* Bi2MnSr in C2, neutral Mn monovacancy (site 1 of 2), 32 atoms per supercell: DFT (PBEsol) (remark: doubtful: the moment doesn't fit the electron count, so bands are partly filled on this k-mesh) net spin moment of the cell 3.381 μB, largest spin moment on one atom 3.818 μB
* GeSe2 in C2/m, P-for-Se substitution, 1 out of 24: DFT (r2SCAN) net spin moment of the cell 1 μB, largest spin moment on one atom 0.457 μB
* Zr4S7Se in P3m1, Ta-for-Zr substitution (site 2 of 4), 1 out of 12: rev-vdW-DF2 (remark: doubtful) net spin moment of the cell 0.255 μB, largest spin moment on one atom 0.066 μB
* CuNiRu2 in P4/mmm, Mn-for-Cu substitution, 1 out of 9: DFT (PBEsol) (remark: doubtful) net spin moment of the cell 0.839 μB
* Co2Na5S4Br in Imm2, Sb-for-S substitution, 1 out of 12: DFT (PBEsol) net spin moment of the cell 1 μB, largest spin moment on one atom 1.771 μB
* Zn4Mg4S7Se in Pm, Cl-for-S substitution (site 5 of 7), 1 out of 14: r2SCAN+D4 (remark: doubtful) net spin moment of the cell 0.999 μB, largest spin moment on one atom 0.168 μB
* Al2InB3N6 in Cm, neutral N monovacancy (site 1 of 6), 36 atoms per supercell: WC (remark: doubtful: the moment doesn't fit the electron count, so bands are partly filled on this k-mesh) net spin moment of the cell 0.852 μB, largest spin moment on one atom 0.054 μB
* wolframite-type MoNiO4, F-for-O substitution (next to 1 Mo and 2 Ni), 1 out of 16: SOGGA11 (remark: not the ground state) net spin moment of the cell 7 μB, largest spin moment on one atom 1.444 μB